Computed values

We ran PET-OMat-S (machine-learned potential) on ordered CuGaSe₀.₅Te₁.₅ [C2] ((001) biaxial strain, ε = -2.4%) and found that its volume per atom is 26.1 A^3/atom.

We ran PET-OMat-S (machine-learned potential) on CaLa₂CuAl₃Ge₂ [Amm2] and found that its VRH shear modulus G is 37.64 GPa, its polycrystalline Young's modulus (Hill) is 94.37 GPa, its Poisson's ratio from the Hill-averaged bulk and shear moduli is 0.253, its longitudinal acoustic velocity (polycrystalline average) is 4.732 km/s, its shear sound speed (polycrystalline) is 2.720 km/s and its elastic Debye temperature θD is 320.8 K.